## P42/nmc ZrO2(101) on P63/mmc BN(0001)
r²SCAN+rVV10 results
work of separation: 0.427 J/m²
shortest distance across: 1.53 Å
interface dipole: -0.323 eV

## P-6m2 WN(0001) on Pnma YScO3(110)
r²SCAN+rVV10 results
remark: this method failed a lab check: work of separation
work of separation: 2.57 J/m²

## Fm-3m TiN(100) on Pnma SrCO3(001)
r²SCAN+rVV10 results
remark: this method failed a lab check: work of separation
work of separation: 0.616 J/m²

## thortveitite-type scandium disilicate (110)–molybdenum(110) interface
r²SCAN+rVV10 results
remark: this method failed a lab check: a work of adhesion's change between two substrates
work of separation: 1.43 J/m²
work of adhesion (at most twice the metal's surface energy): 1.43 J/m²
contact angle: 125 degrees

## magnesium phosphide (110) (Ia-3) on top of lanthanum yttrium oxide (100) (Pnma)
r²SCAN+rVV10 results
work of separation: 1.70 J/m²
shortest distance across: 1.92 Å
interface dipole: 0.934 eV

## sodium iodide (100) (Fm-3m) on top of NaMgAs(001) (P4/nmm)
r²SCAN+rVV10 results
work of separation: 0.436 J/m²
shortest distance across: 2.94 Å
interface dipole: 1.28 eV

## ceria(110) (Fm-3m) on top of gallium(III) selenide (010) (Cc)
r²SCAN+rVV10 results
work of separation: 1.30 J/m²
shortest distance across: 1.87 Å
interface dipole: -2.24 eV

## ZnPdF6(0001) (R-3) on top of calcium hexafluoroplatinate (01-12) (R-3)
r²SCAN+rVV10 results
work of separation: 0.348 J/m²
shortest distance across: 2.03 Å
interface dipole: 0.501 eV

## FeCo(110) (Pm-3m) on top of sodium bromide (100) (Fm-3m)
r²SCAN+rVV10 results
remark: this method failed a lab check: work of separation
work of separation: 0.527 J/m²

## R-3c Cr2O3(01-12) on 4H SiC(11-20)
r²SCAN+rVV10 results
work of separation: 3.38 J/m²
shortest distance across: 1.74 Å
interface dipole: -1.18 eV

## lanthanum oxyselenide (0001) (P-3m1) on top of LaSb5O12(10-11) (R-3m)
r²SCAN+rVV10 results
work of separation: 0.702 J/m²
shortest distance across: 2.05 Å
interface dipole: -2.03 eV

## calcium oxide (100) (Fm-3m) on top of strontium selenide (100) (Fm-3m), fit 2
r²SCAN+rVV10 results
work of separation: 0.432 J/m²
shortest distance across: 2.60 Å
interface dipole: -0.861 eV

## Ba4As2O(101) (I4/mmm) on top of magnesium oxide (100) (Fm-3m)
r²SCAN+rVV10 results
work of separation: 0.471 J/m²
shortest distance across: 2.08 Å
interface dipole: -0.817 eV

## cadmium chloride (0001) (R-3m) on top of thallium hexachloroplatinate (111) (Fm-3m)
r²SCAN+rVV10 results
work of separation: 0.219 J/m²
shortest distance across: 3.33 Å
interface dipole: -0.162 eV

## chromium dioxide (101) (P42/mnm) on top of tungsten diboride (0001) (P63/mmc)
r²SCAN+rVV10 results
work of separation: 4.11 J/m²
shortest distance across: 1.99 Å
contact potential: 1.02 eV

## La2BiO2(101) (I4/mmm) on top of germanium dioxide (100) (P42/mnm)
r²SCAN+rVV10 results
remark: this method failed a lab check: work of separation
work of separation: 1.08 J/m²

## zinc selenide (100) (F-43m) on top of zinc phosphide (001) (P42/nmc)
r²SCAN+rVV10 results
work of separation: 1.62 J/m²
shortest distance across: 2.28 Å
interface dipole: 1.86 eV

## R-3c Al2O3(01-12) on Fm-3m PbTe(110), fit 3
r²SCAN+rVV10 results
work of separation: 0.594 J/m²
shortest distance across: 2.57 Å
interface dipole: 0.244 eV

## LaPb3(111) (Pm-3m) on top of potassium antimonide (0001) (P63/mmc)
r²SCAN+rVV10 results
remark: this method failed a lab check: work of separation
work of separation: 0.429 J/m²

## lead fluorobromide (001) (P4/nmm) on top of indium(I) bromide (010) (Cmcm)
r²SCAN+rVV10 results
work of separation: 0.198 J/m²
shortest distance across: 3.52 Å
interface dipole: -0.175 eV

## barium magnesium tungstate (100) (Fm-3m) on top of germanium(100) (Fd-3m)
r²SCAN+rVV10 results
work of separation: 1.33 J/m²
shortest distance across: 1.85 Å
interface dipole: -3.08 eV

## lithium sulfide (110) (Fm-3m) on top of zinc silicon arsenide (110) (I-42d)
r²SCAN+rVV10 results
work of separation: 1.14 J/m²
shortest distance across: 2.28 Å
interface dipole: -1.80 eV

## barium oxide (100) (Fm-3m) on top of La4Ti3O12(10-14) (R-3)
r²SCAN+rVV10 results
work of separation: 1.05 J/m²
shortest distance across: 1.90 Å
interface dipole: -1.71 eV

## FeAl6(001) (Cmcm) on top of zinc silicon nitride (100) (Pna21)
r²SCAN+rVV10 results
remark: this method failed a lab check: work of separation
work of separation: 2.20 J/m²